LiCu2Sn (Fm-3m) | r²SCAN | mean atomic volume: 14.6 Å^3/atom
Mg<sub>2</sub>BiI (I-42d, no. 122) | r²SCAN | mean atomic volume: 37.4 Å^3/atom
CaPb<sub>3</sub>Se<sub>3</sub>S (Pm-3m, no. 221) | r²SCAN+rVV10 | mean atomic volume: 27.6 Å^3/atom
Cs<sub>2</sub>PbGe (P-42c, no. 112) | r²SCAN | mean atomic volume: 46.1 Å^3/atom
LaNiP (P6<sub>3</sub>/mmc, no. 194) | r²SCAN | mean atomic volume: 19.1 Å^3/atom
Hf<sub>2</sub>B<sub>2</sub>C (R-3m, no. 166) | r²SCAN | mean atomic volume: 10.9 Å^3/atom
PrFeO<sub>4</sub> (C2/c, no. 15) | r²SCAN | mean atomic volume: 12.1 Å^3/atom
YBi<sub>7</sub>Ti<sub>6</sub>O<sub>24</sub> (P1, no. 1) | r²SCAN | mean atomic volume: 12.8 Å^3/atom